Task: estimate the PBEsol, with HSE06's band energies result for B3 BeSe (carriers: holes).
Answer: hole mobility from full matrix elements, along the best axis 260 cm²/(V s), weighted hole mobility, the mobility times the density-of-states mass to the power 3/2 220 cm²/(V s), momentum relaxation time of holes 84 fs, acoustic phonons' share of the holes' resistance 25 % and holes' density-of-states mass on HSE06's bands 0.90 mₑ

Q: What does PBEsol, with HSE06's band energies give for AuCs (space group Pm-3m, no. 221) (carriers: holes)?
A: The hole mobility from full matrix elements, along the best axis is 290 cm²/(V s), the weighted hole mobility, the mobility times the density-of-states mass to the power 3/2 is 16 cm²/(V s), the momentum relaxation time of holes is 26 fs, the size of the Seebeck coefficient with 10¹⁸ holes per cm³, by that model is 260 μV/K, the acoustic phonons' share of the holes' resistance is 0.0 % and the holes' density-of-states mass on HSE06's bands is 0.14 mₑ.

Task: estimate the PBEsol, with HSE06's band energies result for CuBSeS (space group Cc, no. 9) (carriers: holes).
Answer: hole mobility from full matrix elements, along the best axis 1300 cm²/(V s), weighted hole mobility, the mobility times the density-of-states mass to the power 3/2 330 cm²/(V s), momentum relaxation time of holes 170 fs, size of the Seebeck coefficient with 10¹⁸ holes per cm³, by that model 380 μV/K, acoustic phonons' share of the holes' resistance, to the nearest 5% 5 % and holes' density-of-states mass on HSE06's bands 0.61 mₑ

Task: estimate the PBEsol, with HSE06's band energies result for MgCsH3 (space group R-3m, no. 166) (carriers: holes).
Answer: hole mobility from full matrix elements, along the best axis 39 cm²/(V s), hole mobility in the basal plane, where the crystal is tetragonal, trigonal or hexagonal 18 cm²/(V s), hole mobility along c, where the crystal is tetragonal, trigonal or hexagonal 39 cm²/(V s), weighted hole mobility, the mobility times the density-of-states mass to the power 3/2 140 cm²/(V s), momentum relaxation time of holes 17 fs and size of the Seebeck coefficient with 10¹⁸ holes per cm³, by that model 590 μV/K

Task: estimate the PBEsol, with HSE06's band energies result for Rb2PtSe2 (space group Immm) (carriers: holes).
Answer: hole mobility from full matrix elements, along the best axis 20 cm²/(V s), weighted hole mobility, the mobility times the density-of-states mass to the power 3/2 86 cm²/(V s), momentum relaxation time of holes 7 fs, size of the Seebeck coefficient with 10¹⁸ holes per cm³, by that model 620 μV/K and holes' density-of-states mass on HSE06's bands 4.70 mₑ

Q: What does PBEsol, with HSE06's band energies give for NaH (space group P63/mmc, no. 194) (carriers: holes)?
A: The hole mobility from full matrix elements, along the best axis is 29 cm²/(V s), the hole mobility in the basal plane, where the crystal is tetragonal, trigonal or hexagonal is 3 cm²/(V s), the hole mobility along c, where the crystal is tetragonal, trigonal or hexagonal is 29 cm²/(V s), the weighted hole mobility, the mobility times the density-of-states mass to the power 3/2 is 210 cm²/(V s), the momentum relaxation time of holes is 10 fs and the acoustic phonons' share of the holes' resistance, to the nearest 5% is 60 %.

Task: estimate the PBEsol, with HSE06's band energies result for LiBe2AlTe4 (space group I-4) (carriers: holes).
Answer: hole mobility from full matrix elements, along the best axis 180 cm²/(V s), hole mobility in the basal plane, where the crystal is tetragonal, trigonal or hexagonal 180 cm²/(V s), hole mobility along c, where the crystal is tetragonal, trigonal or hexagonal 180 cm²/(V s), weighted hole mobility, the mobility times the density-of-states mass to the power 3/2 110 cm²/(V s), momentum relaxation time of holes 56 fs and size of the Seebeck coefficient with 10¹⁸ holes per cm³, by that model 410 μV/K

Task: estimate the PBEsol, with HSE06's band energies result for CaZn2AsP (space group P3m1) (carriers: holes).
Answer: hole mobility from full matrix elements, along the best axis 330 cm²/(V s), hole mobility in the basal plane, where the crystal is tetragonal, trigonal or hexagonal 330 cm²/(V s), hole mobility along c, where the crystal is tetragonal, trigonal or hexagonal 130 cm²/(V s), weighted hole mobility, the mobility times the density-of-states mass to the power 3/2 46 cm²/(V s), momentum relaxation time of holes 50 fs and size of the Seebeck coefficient with 10¹⁸ holes per cm³, by that model 320 μV/K

Q: What does PBEsol, with HSE06's band energies give for LuHSe (space group P63/mmc, no. 194) (carriers: holes)?
A: The hole mobility from full matrix elements, along the best axis is 330 cm²/(V s), the hole mobility in the basal plane, where the crystal is tetragonal, trigonal or hexagonal is 330 cm²/(V s), the hole mobility along c, where the crystal is tetragonal, trigonal or hexagonal is 86 cm²/(V s), the weighted hole mobility, the mobility times the density-of-states mass to the power 3/2 is 48 cm²/(V s), the momentum relaxation time of holes is 35 fs and the size of the Seebeck coefficient with 10¹⁸ holes per cm³, by that model is 330 μV/K.

Task: estimate the PBEsol, with HSE06's band energies result for BeICl (space group P42/nmc) (carriers: holes).
Answer: hole mobility from full matrix elements, along the best axis 19 cm²/(V s), hole mobility in the basal plane, where the crystal is tetragonal, trigonal or hexagonal 19 cm²/(V s), hole mobility along c, where the crystal is tetragonal, trigonal or hexagonal 0 cm²/(V s), weighted hole mobility, the mobility times the density-of-states mass to the power 3/2 94 cm²/(V s), momentum relaxation time of holes 8 fs and size of the Seebeck coefficient with 10¹⁸ holes per cm³, by that model 590 μV/K

Q: What does PBEsol, with HSE06's band energies give for B3 BeTe (carriers: holes)?
A: The hole mobility from full matrix elements, along the best axis is 520 cm²/(V s), the weighted hole mobility, the mobility times the density-of-states mass to the power 3/2 is 260 cm²/(V s), the momentum relaxation time of holes is 120 fs, the size of the Seebeck coefficient with 10¹⁸ holes per cm³, by that model is 380 μV/K, the acoustic phonons' share of the holes' resistance, to the nearest 5% is 30 % and the holes' density-of-states mass on HSE06's bands is 0.64 mₑ.